DFT results

| crystal | symmetry | method | C44 [GPa] | Hill-averaged Poisson ratio | polycrystalline P-wave velocity [km s⁻¹] | aggregate shear-wave velocity V_S [km s⁻¹] | Debye characteristic temperature from elastic data [K] |
|---|---|---|---|---|---|---|---|
| L10 AuCu | - | PET-OMAD-S (machine-learned potential) | 64.81 | 0.379 | 3.701 | 1.633 | 226.7 |
| α-KHF2 | I4/mcm | PET-OMAD-S (machine-learned potential) | 9.91 | 0.287 | 4.369 | 2.387 | 333.9 |